Simulation summary

According to TASK, near-interfacial nitrogen vacancy in the Si3N4/Si(001) system (interface 2, depth 3.3 Å into a-Si3N4, 3 silicon neighbors) (remark: one site in one model; shallow levels aren't counted) has a thermodynamically stable charge state across the entire band gap of Si of -1 e.

At the RPBE at r2SCAN's lattice level, the P-O pair (P(Si)–O(i)) in 4H-SiC (P63mc, no. 186) (4H polytype, charge +1, C1 symmetry, local vibrational mode: the 2nd highest of 3 found about its light atoms, mostly of atoms other than the defect's O and P, in a phonon gap) (remark: its lab check passed, but had no case like this; the defect has a further local mode, which wasn't calculated) shows a harmonic frequency ω of 710 1/cm.

According to PBEsol, yttrium-doped tetragonal ZrO2 (space group P42/nmc) with Y on 6.25% of its cation sites and compensating vacancies on 1.56% of its O sites (on a (111) polar-phase template at +3% epitaxial strain, in its own energetically favored orientation, one Zr30Y2O63 quasirandom configuration) (remark: not checked against measurements; the tetragonal cell is distorted, and is tetragonal only on average) has a computed VBM–CBM gap (counting any defect levels) of 3.9 eV.

At the RPBE on r2SCAN geometries level, Fe diffusing by the vacancy mechanism in TiN (Fm-3m, no. 225) (substitutional on the Ti site, paired with V_Ti) shows a magnetic moment of Fe in the lowest-energy state of 3.00 μB.

According to ωB97M-V//ωB97X-D3(BJ), the reactant complex of the gas-phase reaction HfI4 + Si(OH)3(Si(OH)3) → Hf(Si(OH)3)I3 + SiI(OH)3 (singlet; second reactant: a molecular model of an oxygen vacancy, which is an Si-Si bond; surface modeled: silica) (remark: not checked against measurements) has a H_rel (298 K, separated reactants as zero) of -133.5 kJ mol⁻¹.

At the r²SCAN level, an O atom (bonded to 2 Ga and 1 Zn at 1.85 to 1.96 Å) in amorphous Ga-Zn oxide (Ga:Zn = 2:1) (defect-free, quenched sample 2) (remark: such values missed their lab check; a learned potential made the glass) shows a C_Q(¹⁷O) of 5.73 MHz and an electric-field-gradient (EFG) asymmetry η of 0.55.

At the harmonic transition-state theory on rev-vdW-DF2 level, BH3* → BH2* + H* on Mo(110) already carrying 8.0 × 10¹⁴ O adatoms/cm² (simulation cell of 1.12 nm² in the surface plane) (remark: this method missed its lab check on clean surfaces' barriers; any barrier to entering the layer is left out) shows a log10 of the reactive sticking coefficient at 300 °C, neglecting site blocking by the layer of 0.0.

According to scalar-relativistic Hartree-Fock, a free pair of neutral sodium and tellurium atoms (lowest electronic state obtained, classical binary collision, repulsive part of the potential only, energy in the centre-of-mass frame) (remark: not checked against measurements) has a transport cross section at 100 eV of 3.69 Å², a transport cross section at 300 eV of 2.23 Å² and a transport cross section at 1000 eV of 1.10 Å².

According to ωB97M-V/SMD//B3LYP-D4 with 12 explicit outer waters, the aqueous equilibrium H2SO3 ⇌ HSO3⁻ + H⁺ (ligand, in any protonation state: sulfite) (remark: the method's mean absolute error on like measurements is 1.1 log units) has a pKa value at 25 °C of -0.4 and a standard reaction Gibbs energy at 25 °C of -2.2 kJ mol⁻¹.

According to ωB97M-V//ωB97X-D3(BJ), homolytic cleavage of the Rh–S bond in gaseous RhS (remark: not checked against measurements; a ground state's spin is unsure; an atom's spin-orbit lowering may be too small) has a 0 K bond dissociation energy of 3.56 eV.

According to PBEsol, tetragonal (P42/nmc) HfO2 with Pb on 6.25% of the cation sites and compensating vacancies on 3.12% of the O sites (stress-free, one quasi-random Hf30Pb2O62 cell) (remark: the same calculation in r2SCAN+rVV10 missed its lab check; the tetragonal cell is distorted, and is tetragonal only on average) has a total energy relative to the ferroelectric orthorhombic phase (Pca21) of 14.4 meV per formula unit.

At the LC-ωPBE-D3(BJ)/SMD//B3LYP-D4 level, the aqueous cleavage of the Si-O bond of C8H24O4Si4 (SMILES C[Si]1(C)O[Si](C)(C)O[Si:1](C)(C)[O:2][Si](C)(C)O1, between its mapped atoms) by OH⁻ (1 M etchant, 3 more waters treated explicitly, associative channel) (remark: this method missed its lab check) shows a G_rel of the reactant complex (RC) at 25 °C, with the infinitely separated reactants set to zero of 38.4 kJ mol⁻¹, a first transition-state free energy referenced to the reactants at infinite separation (silicon–oxygen bond formation, 25 °C) of 81.6 kJ mol⁻¹, a ΔG(separated reactants → intermediate adduct) at 25 °C of 71.3 kJ mol⁻¹, a ΔG of TS2 vs. separated reactants (Si–O cleavage, 25 °C) of 95.4 kJ mol⁻¹ and a ΔG of the product complex vs. separated reactants (25 °C) of 22.6 kJ mol⁻¹.

At the a collision-limit estimate on ωB97M-V//PBE0-D3(BJ) level, the gas-phase reaction TaMeF4 → TaMeF3 + F (remark: not checked against measurements) shows a common logarithm of an upper bound on the high-pressure-limit rate constant in s⁻¹ at 200 °C of -46.9, a common logarithm of an upper bound on the high-pressure-limit rate constant in s⁻¹ at 300 °C of -35.5 and a common logarithm of an upper bound on the high-pressure-limit rate constant in s⁻¹ at 400 °C of -27.6.

At the PBEsol level, TlPd5P (P4/mmm, no. 123) (r2SCAN-optimized geometry) shows a ρ₀λ product along a (constant mean free path approximation) of 41.2 ×10⁻¹⁶ Ω m², a ρ₀λ product along c (constant mean free path approximation) of 22.5 ×10⁻¹⁶ Ω m² and a ρλ (constant λ, from direction-averaged σ) of 32.3 ×10⁻¹⁶ Ω m².

At the ωB97M-V//ωB97X-D3(BJ) level, the gas-phase dissociation In(tBu)2⁺ → In(tBu)⁺ + tBu (remark: not checked against measurements) shows a ΔE_diss(0 K) of 1.60 eV.

At the binary-encounter-Bethe (BEB) theory on Hartree-Fock orbitals with an ωB97M-V threshold level, gaseous Re(OH)4 (name: tetrahydroxorhenium) (remark: not checked against measurements; its ionization threshold is unsure; Hartree-Fock's electronic state may differ from DFT's) shows a peak value of the total electron ionisation cross-section Q_ion of 11.4 Å² and a position of the maximum in the electron ionisation cross-section of 93 eV.